{"formula": "InGaZnO₄ (amorphous, quench rate = 270 K/ps)", "case": "Zn atom (bonded to 4 O; 2.51 Å from the defect) at interstitial H (charge -1; as a hydroxyl; nearest metals Zn at 2.4 Å, Zn at 2.5 Å, Ga at 2.5 Å, Zn at 2.9 Å and Zn at 3.1 Å)", "xc": "DFT (r2SCAN)", "remark": "not checked against measurements; a learned potential made the glass; metals trap two of the electrons, and in HSE06 such forms are almost never as stable as charge +1; without the cell's charged background, about 0.2 eV higher per unit of positive charge; with the core hole its sign may differ", "initial-state Zn 1s binding-energy shift (relative to its element's mean in the defect-free film) [eV]": -0.07, "initial-state Zn 1s binding-energy shift (relative to the same atom without the defect) [eV]": 0.20}